Calculated properties

* LiB₆ (lithium hexaboride) [Cmmm]: r2SCAN E_f -0.2 eV per atom
* Na7 Nb2 O9 [P-1]: r2SCAN E_f -2.3 eV per atom
* MgZnAl2GeTe3 [Pc]: a calculation of effective masses (r2SCAN on HSE06's structure, without spin-orbit coupling) smallest principal value of the conduction-band effective mass tensor 0.29 m₀, electron effective mass in the heaviest direction 0.52 m₀, electron density-of-states effective mass 0.58 m₀, energy of the next band above the CBM at the same k-point, relative to the CBM 0.22 eV, minimum energy separation to the next conduction band for states near the CBM 0.01 eV, absolute CBM offset between spin channels 0.00 eV
* LiGaSe₂ (lithium selenogallate) [P3m1]: r2SCAN+rVV10 E_f -0.9 eV per atom